Simulation summary

| formula | system | functional | remark | result |
|---|---|---|---|---|
| low-density amorphous form of SiO₂ | one NH3 molecule, bottleneck of one cell, ring = 9 Si + 9 O, d(bottleneck center–nearest atom) = 2.8 Å in the unperturbed host, guest–host d_min = 2.33 Å for H···O | PBE0-D3(BJ) on r²SCAN+rVV10 geometries | not checked against measurements; the glass is a bond-switching model; one of the path's saddles is unconfirmed, so the barrier may be too low; a lower path may be missing; the top is approximate, as no saddle converged | barrier to permeation (highest point of the easiest path through the glass, relative to the free gas) -0.20 eV; barrier to diffusion (highest point of the easiest path through the glass, relative to the lowest site) 0.51 eV |
| organosilicate glass (SiCOH) with CH3/Si = 2/3 (Si₂₇C₁₈O₄₅H₅₄ model) | one Cl2 molecule | r²SCAN on r²SCAN+rVV10 geometries | not checked against measurements; the glass is a bond-switching model; for the intact gas, which may also react with the glass; in some cells a lower path may be missing, or the top is approximate, as no saddle converged, or what the saddle joins is unconfirmed | barrier to permeation (highest point of the easiest path through the glass, relative to the free gas, median over 5 cells) 0.71 eV; barrier to diffusion (highest point of the easiest path through the glass, relative to the lowest site, median over 5 cells) 0.85 eV |